[r2SCAN+rVV10] Ag3IrI2Cl6 in #12: ε2 at 0.5 eV excluding the intraband (Drude) term = 11, ε2 at 0.75 eV excluding the intraband (Drude) term = 3.2, ε2 at 1 eV excluding the intraband (Drude) term = 3.3, ε2 at 1.25 eV excluding the intraband (Drude) term = 3.7, ε2 at 1.5 eV excluding the intraband (Drude) term = 3.6, ε2 at 2 eV excluding the intraband (Drude) term = 1.1
[r2SCAN] Mg2IrAl in #194: ε2 at 3 eV excluding the intraband (Drude) term = 9.6, ε2 at 5 eV excluding the intraband (Drude) term = 7.5
[r2SCAN] Y2ScRu in #62: ε2 at 3 eV excluding the intraband (Drude) term = 15, ε2 at 5 eV excluding the intraband (Drude) term = 5.3
[r2SCAN] LaRuIn in #12: ε2 at 0.5 eV excluding the intraband (Drude) term = 63, ε2 at 0.75 eV excluding the intraband (Drude) term = 52, ε2 at 1 eV excluding the intraband (Drude) term = 33, ε2 at 1.25 eV excluding the intraband (Drude) term = 23, ε2 at 1.5 eV excluding the intraband (Drude) term = 16, ε2 at 2 eV excluding the intraband (Drude) term = 18
[r2SCAN] SrIr2Si2 in Fddd: ε2 at 3 eV excluding the intraband (Drude) term = 10, ε2 at 5 eV excluding the intraband (Drude) term = 7.5
[r2SCAN] HfTa2P in #63: ε2 at 0.5 eV excluding the intraband (Drude) term = 33, ε2 at 0.75 eV excluding the intraband (Drude) term = 34, ε2 at 1 eV excluding the intraband (Drude) term = 31, ε2 at 1.25 eV excluding the intraband (Drude) term = 29, ε2 at 1.5 eV excluding the intraband (Drude) term = 27, ε2 at 2 eV excluding the intraband (Drude) term = 22
[r2SCAN] La2CoN3 in Immm: ε2 at 0.5 eV excluding the intraband (Drude) term = 2.0, ε2 at 0.75 eV excluding the intraband (Drude) term = 3.7, ε2 at 1 eV excluding the intraband (Drude) term = 5.9, ε2 at 1.25 eV excluding the intraband (Drude) term = 8.2, ε2 at 1.5 eV excluding the intraband (Drude) term = 8.4, ε2 at 2 eV excluding the intraband (Drude) term = 6.2
[r2SCAN] Ca4AgSn3 in #123: ε2 at 3 eV excluding the intraband (Drude) term = 8.1, ε2 at 5 eV excluding the intraband (Drude) term = 4.7
[r2SCAN+rVV10] Ge2AsS2 in C2/m: ε2 at 0.5 eV excluding the intraband (Drude) term = 4.6, ε2 at 0.75 eV excluding the intraband (Drude) term = 6.7, ε2 at 1 eV excluding the intraband (Drude) term = 5.3, ε2 at 1.25 eV excluding the intraband (Drude) term = 2.3, ε2 at 1.5 eV excluding the intraband (Drude) term = 5.8, ε2 at 2 eV excluding the intraband (Drude) term = 9.1
[r2SCAN] Hf2AuP in #166: ε2 at 0.5 eV excluding the intraband (Drude) term = 41, ε2 at 0.75 eV excluding the intraband (Drude) term = 38, ε2 at 1 eV excluding the intraband (Drude) term = 37, ε2 at 1.25 eV excluding the intraband (Drude) term = 36, ε2 at 1.5 eV excluding the intraband (Drude) term = 36, ε2 at 2 eV excluding the intraband (Drude) term = 17
[r2SCAN+rVV10] copper antimony diselenide in #6: ε2 at 0.5 eV excluding the intraband (Drude) term = 11, ε2 at 0.75 eV excluding the intraband (Drude) term = 11, ε2 at 1 eV excluding the intraband (Drude) term = 13, ε2 at 1.25 eV excluding the intraband (Drude) term = 14, ε2 at 1.5 eV excluding the intraband (Drude) term = 14, ε2 at 2 eV excluding the intraband (Drude) term = 13
[r2SCAN] LaPt2 in #191: ε2 at 0.5 eV excluding the intraband (Drude) term = 17, ε2 at 0.75 eV excluding the intraband (Drude) term = 7.5, ε2 at 1 eV excluding the intraband (Drude) term = 4.6, ε2 at 1.25 eV excluding the intraband (Drude) term = 4.9, ε2 at 1.5 eV excluding the intraband (Drude) term = 13, ε2 at 2 eV excluding the intraband (Drude) term = 24
[r2SCAN] MnCu7 in Fm-3m: ε2 at 0.5 eV excluding the intraband (Drude) term = 147, ε2 at 0.75 eV excluding the intraband (Drude) term = 70, ε2 at 1 eV excluding the intraband (Drude) term = 41, ε2 at 1.25 eV excluding the intraband (Drude) term = 24, ε2 at 1.5 eV excluding the intraband (Drude) term = 16, ε2 at 2 eV excluding the intraband (Drude) term = 15
[r2SCAN] AgAu4Zn5 in #123: ε2 at 0.5 eV excluding the intraband (Drude) term = 47, ε2 at 0.75 eV excluding the intraband (Drude) term = 23, ε2 at 1 eV excluding the intraband (Drude) term = 8.1, ε2 at 1.25 eV excluding the intraband (Drude) term = 4.6, ε2 at 1.5 eV excluding the intraband (Drude) term = 3.4, ε2 at 2 eV excluding the intraband (Drude) term = 9.0
[r2SCAN] Ca2Pt3AgAl4 in P-4m2: ε2 at 0.5 eV excluding the intraband (Drude) term = 113, ε2 at 0.75 eV excluding the intraband (Drude) term = 66, ε2 at 1 eV excluding the intraband (Drude) term = 42, ε2 at 1.25 eV excluding the intraband (Drude) term = 29, ε2 at 1.5 eV excluding the intraband (Drude) term = 22, ε2 at 2 eV excluding the intraband (Drude) term = 10
[r2SCAN] ScGa7 in Fm-3m: ε2 at 3 eV excluding the intraband (Drude) term = 14, ε2 at 5 eV excluding the intraband (Drude) term = 4.0
[r2SCAN] Ta5Tc4Os in #123: ε2 at 0.5 eV excluding the intraband (Drude) term = 37, ε2 at 0.75 eV excluding the intraband (Drude) term = 18, ε2 at 1 eV excluding the intraband (Drude) term = 14, ε2 at 1.25 eV excluding the intraband (Drude) term = 15, ε2 at 1.5 eV excluding the intraband (Drude) term = 18, ε2 at 2 eV excluding the intraband (Drude) term = 35
[r2SCAN] Sr2CoAsN in #123: ε2 at 0.5 eV excluding the intraband (Drude) term = 8.4, ε2 at 0.75 eV excluding the intraband (Drude) term = 2.9, ε2 at 1 eV excluding the intraband (Drude) term = 3.7, ε2 at 1.25 eV excluding the intraband (Drude) term = 4.8, ε2 at 1.5 eV excluding the intraband (Drude) term = 6.7, ε2 at 2 eV excluding the intraband (Drude) term = 7.2
[r2SCAN] CaRh3Sn2 in #183: ε2 at 0.5 eV excluding the intraband (Drude) term = 25, ε2 at 0.75 eV excluding the intraband (Drude) term = 13, ε2 at 1 eV excluding the intraband (Drude) term = 15, ε2 at 1.25 eV excluding the intraband (Drude) term = 23, ε2 at 1.5 eV excluding the intraband (Drude) term = 20, ε2 at 2 eV excluding the intraband (Drude) term = 12
[r2SCAN] Hf8Bi in #139: ε2 at 3 eV excluding the intraband (Drude) term = 14, ε2 at 5 eV excluding the intraband (Drude) term = 9.3
[r2SCAN] V4GaC2S in #187: ε2 at 0.5 eV excluding the intraband (Drude) term = 78, ε2 at 0.75 eV excluding the intraband (Drude) term = 51, ε2 at 1 eV excluding the intraband (Drude) term = 48, ε2 at 1.25 eV excluding the intraband (Drude) term = 29, ε2 at 1.5 eV excluding the intraband (Drude) term = 22, ε2 at 2 eV excluding the intraband (Drude) term = 18
[r2SCAN] RbC8 in Fddd: ε2 at 0.5 eV excluding the intraband (Drude) term = 15, ε2 at 0.75 eV excluding the intraband (Drude) term = 8.4, ε2 at 1 eV excluding the intraband (Drude) term = 2.3, ε2 at 1.25 eV excluding the intraband (Drude) term = 1.2, ε2 at 1.5 eV excluding the intraband (Drude) term = 0.70, ε2 at 2 eV excluding the intraband (Drude) term = 0.36
[r2SCAN] Mn5PdS8 in #216: ε2 at 0.5 eV excluding the intraband (Drude) term = 30, ε2 at 0.75 eV excluding the intraband (Drude) term = 9.4, ε2 at 1 eV excluding the intraband (Drude) term = 14, ε2 at 1.25 eV excluding the intraband (Drude) term = 16, ε2 at 1.5 eV excluding the intraband (Drude) term = 13, ε2 at 2 eV excluding the intraband (Drude) term = 8.8
[r2SCAN] BaNi2In2 in #129: ε2 at 0.5 eV excluding the intraband (Drude) term = 63, ε2 at 0.75 eV excluding the intraband (Drude) term = 43, ε2 at 1 eV excluding the intraband (Drude) term = 36, ε2 at 1.25 eV excluding the intraband (Drude) term = 28, ε2 at 1.5 eV excluding the intraband (Drude) term = 20, ε2 at 2 eV excluding the intraband (Drude) term = 13
[r2SCAN] SrGaAl in #187: ε2 at 0.5 eV excluding the intraband (Drude) term = 19, ε2 at 0.75 eV excluding the intraband (Drude) term = 20, ε2 at 1 eV excluding the intraband (Drude) term = 14, ε2 at 1.25 eV excluding the intraband (Drude) term = 12, ε2 at 1.5 eV excluding the intraband (Drude) term = 22, ε2 at 2 eV excluding the intraband (Drude) term = 9.3
[r2SCAN] Ti3WC4 in #166: ε2 at 0.5 eV excluding the intraband (Drude) term = 39, ε2 at 0.75 eV excluding the intraband (Drude) term = 75, ε2 at 1 eV excluding the intraband (Drude) term = 34, ε2 at 1.25 eV excluding the intraband (Drude) term = 17, ε2 at 1.5 eV excluding the intraband (Drude) term = 13, ε2 at 2 eV excluding the intraband (Drude) term = 12
[r2SCAN] YMgSn2 in #121: ε2 at 0.5 eV excluding the intraband (Drude) term = 30, ε2 at 0.75 eV excluding the intraband (Drude) term = 46, ε2 at 1 eV excluding the intraband (Drude) term = 39, ε2 at 1.25 eV excluding the intraband (Drude) term = 34, ε2 at 1.5 eV excluding the intraband (Drude) term = 32, ε2 at 2 eV excluding the intraband (Drude) term = 31
[r2SCAN+rVV10] Bi5Se5S2 in #12: ε2 at 0.5 eV excluding the intraband (Drude) term = 17, ε2 at 0.75 eV excluding the intraband (Drude) term = 14, ε2 at 1 eV excluding the intraband (Drude) term = 6.4, ε2 at 1.25 eV excluding the intraband (Drude) term = 2.8, ε2 at 1.5 eV excluding the intraband (Drude) term = 3.2, ε2 at 2 eV excluding the intraband (Drude) term = 14
[r2SCAN] HfIrZn in #63: ε2 at 0.5 eV excluding the intraband (Drude) term = 21, ε2 at 0.75 eV excluding the intraband (Drude) term = 25, ε2 at 1 eV excluding the intraband (Drude) term = 23, ε2 at 1.25 eV excluding the intraband (Drude) term = 18, ε2 at 1.5 eV excluding the intraband (Drude) term = 16, ε2 at 2 eV excluding the intraband (Drude) term = 12
[r2SCAN] Ra2YbB6O12 in #148: ε2 at 3 eV excluding the intraband (Drude) term = 0.30, ε2 at 5 eV excluding the intraband (Drude) term = 0.07
[r2SCAN] Au8Sn2Bi in C2/m: ε2 at 0.5 eV excluding the intraband (Drude) term = 122, ε2 at 0.75 eV excluding the intraband (Drude) term = 78, ε2 at 1 eV excluding the intraband (Drude) term = 61, ε2 at 1.25 eV excluding the intraband (Drude) term = 43, ε2 at 1.5 eV excluding the intraband (Drude) term = 34, ε2 at 2 eV excluding the intraband (Drude) term = 19
[r2SCAN] NiCu3Ga2 in #12: ε2 at 3 eV excluding the intraband (Drude) term = 13, ε2 at 5 eV excluding the intraband (Drude) term = 9.1